Simulation summary

Calculations on a Ca<sub>5</sub>Zn<sub>2</sub>In(101) slab (I4/mcm) (outermost layer half a plane of Ca, subsurface Ca and Zn) with DFT (r2SCAN) yield an electron work function of 2.75 eV.

With r²SCAN+U, we obtain for a Mn<sub>3</sub>Nb(PO<sub>4</sub>)<sub>4</sub>(01-1) slab (P1) (outermost layer half a plane of O, subsurface P and O, from the bulk band edges) an electron affinity of 7.05 eV.

With r²SCAN+rVV10, we obtain for ordered ScOI<sub>0.5</sub>Br<sub>0.5</sub> (C2/m) a monolayer EA of 3.75 eV, an overall nucleus-to-nucleus thickness of the 2D sheet of 5.97 Å, a single-layer strain on separation from the parent crystal of 0.0 %, a d<sub>interlayer</sub> (bulk) of 9.24 Å and a distance of closest approach between atoms of different layers of 4.01 Å.

With r²SCAN with HSE06 band edges, we obtain for a Zn vacancy defect (Vac<sub>Zn</sub>) in ZnBeGe<sub>2</sub>N<sub>4</sub> (I-4) a full width at half maximum of the emission band at 300 K for electron capture at charge -1 of 0.51 eV.

With r²SCAN+rVV10 with HSE06 band edges, we obtain for a substitutional P impurity at the S site (P<sub>S</sub>) in 2H-SnS<sub>2</sub> (P-3m1) (remark: further charges may be stable) a 300 K emission peak width (FWHM) for capture of a VBM hole by the -1 charge state of 0.34 eV.

With DFT (r2SCAN), we obtain for a Sr<sub>3</sub>LaRhO<sub>6</sub>(11-20) slab (R-3c) (outermost layer 2 Sr, subsurface 2 O, from the bulk band edges) an ionization energy of 2.80 eV.

Calculations on C on Bi's site in Ba2ZnBi2 (Ibam) (in the growth that favours it most) with r²SCAN+rVV10 with HSE06 band edges (remark: further charges may be stable) yield a formation energy in the +1 charge state with the Fermi level at the valence band maximum of 3.93 eV and a formation energy in the -1 charge state with the Fermi level at the valence band maximum of 4.04 eV.

Calculations on Cu and Y on each other's sites in Y2Cu2O5 (Pna21) (charge: 0) with DFT (r2SCAN) yield a ΔE for site exchange of a nearby atom pair of 2.06 eV.

With hybrid DFT (HSE06), we obtain for a Si vacancy defect (Vac<sub>Si</sub>) in Pr<sub>5</sub>Si<sub>2</sub>O<sub>8</sub>(SeO<sub>3</sub>)<sub>3</sub>F (P-1) (2i site at (0.12, 0.72, 0.38)) (remark: 4f levels left out) a (2+/3+) triple donor level above the valence band of 1.55 eV, a (2+/3+) triple donor level below the conduction band of 4.03 eV, a (0/2+) transition level above the valence band of 2.08 eV, a (0/2+) transition level below the conduction band of 3.50 eV, a (2-/0) transition level above the valence band of 2.24 eV and a (2-/0) transition level below the conduction band of 3.34 eV.

With r²SCAN with HSE06 band edges, we obtain for a substitutional Li impurity at the Ca site (Li<sub>Ca</sub>) in CaY<sub>2</sub>ZrO<sub>6</sub> (R3) (defect formation energy minimized over growth conditions) a formation energy in the +1 charge state with the Fermi level at the valence band maximum of 1.37 eV, a formation energy in the 0 charge state with the Fermi level at the valence band maximum of 1.92 eV and a formation energy in the -1 charge state with the Fermi level at the valence band maximum of 3.06 eV.

With DFT (r2SCAN), we obtain for a vacancy of Se next to a vacancy of Se in 2H-WSe2 (P63/mmc) (remark: at or just beyond a band edge in HSE06) a (2-/1-) double acceptor level above the valence band of 1.28 eV.

With DFT (r2SCAN), we obtain for the Be-Ti pair (Be<sub>Ga</sub>–Ti<sub>Ga</sub>) in β-Ga<sub>2</sub>O<sub>3</sub> (remark: the host may rearrange around Be_Ga–Ti_Ga(+2)) a (1+/2+) double donor level above the valence band of -0.38 eV.